Calculated properties

Q: What does HISS give for Sc3CoIn2 (P4/mmm)?
A: The density of states within about 0.2 eV of the Fermi level is 0.250 states/eV per atom, the spin polarisation near the Fermi level is 6.29 % and the largest spin moment on one atom is 1.823 μB.

Task: estimate the WC result for AgPd (P3m1).
Answer: density of states within about 0.2 eV of the Fermi level 0.783 states/eV per atom and mean Fermi velocity 4.112 10⁵ m/s

Task: estimate the LDA result for TaCo2Al (P4/mmm).
Answer: density of states within about 0.2 eV of the Fermi level 0.726 states/eV per atom and mean Fermi velocity 3.697 10⁵ m/s

Q: What does SOGGA give for MnGa (P213)?
A: The density of states within about 0.2 eV of the Fermi level is 0.883 states/eV per atom, the spin polarisation near the Fermi level is -24.99 % and the largest spin moment on one atom is 2.096 μB.

Q: What does LDA give for Y2Ir2Cd (Immm)?
A: The density of states within about 0.2 eV of the Fermi level is 0.622 states/eV per atom.

Task: estimate the r2SCAN+SOC result for Nb3Ga (Pmmn).
Answer: density of states within about 0.2 eV of the Fermi level 0.750 states/eV per atom

Q: What does PBEsol give for SrPdCd (P-6m2)?
A: The density of states within about 0.2 eV of the Fermi level is 0.444 states/eV per atom, the shear modulus (Hill average) is 14.15 GPa, the Young's modulus (Hill average) is 38.68 GPa, the elastic constant C11 is 89.40 GPa, the elastic constant C12 is 73.08 GPa and the elastic constant C13 is 32.36 GPa.

Task: estimate the M06-SX result for BaMgIn3 (I-4m2) (+1% equibiaxial strain in (001)).
Answer: density of states within about 0.2 eV of the Fermi level 0.256 states/eV per atom, energy relative to the unstrained cell 0.851 meV/atom and mean in-plane stress, positive in tension 0.423 GPa